Hg2NbCl7 (Cc)
functional: r2SCAN+rVV10
formation energy: -1.23 eV per atom

LaRuIr2Si2 (Cmmm)
functional: r2SCAN
formation energy: -0.92 eV per atom